a Mn3 Mo1 Ti2(110) slab (space group P4/mmm) (6.2 Å thick film) was studied in PBEsol+DMFT, where its maximum dynamically screened moment of a d shell in the paramagnetic state equals 1.568 Bohr magnetons, its largest equal-time local magnetic moment of any d shell equals 2.462 Bohr magnetons and its quasiparticle mass enhancement 1/Z equals 2.004.

The (110) surface of Rh5NiAl4 (space group P4/mmm) (4.2 Å film) was studied in PBEsol+DMFT, where its maximum dynamically screened moment of a d shell in the paramagnetic state equals 0.521 Bohr magnetons, its largest equal-time local magnetic moment of any d shell equals 1.180 Bohr magnetons and its quasiparticle mass enhancement 1/Z equals 1.536.